Simulation summary

Within PBEsol, hexagonal GaCaGe (No. 194) (r2SCAN structure) is found to have a G/A (ballistic) across (0001) of 0.248 ×10¹⁵ S/m², a G/A (ballistic) across (10-10) of 0.165 ×10¹⁵ S/m², a G/A (ballistic) across (11-20) of 0.163 ×10¹⁵ S/m² and a G/A (ballistic) across (10-11) of 0.173 ×10¹⁵ S/m².